{"compound": "InSbTe3", "system": "two-dimensional structure, +1.6% biaxial strain in its plane", "method": "DFT (PBEsol)", "elastic strain energy [meV/atom]": 3.032, "mean in-plane 2D stress (positive = tensile) [N/m]": 1.152}
{"compound": "CdIn2Se4", "space_group": "P-42m", "system": "+2.25% shear strain between [110] and [001]", "method": "PET-OMAD-S+D3(BJ) (machine-learned potential)", "elastic strain energy [meV/atom]": 1.010, "τ [GPa]": 0.528}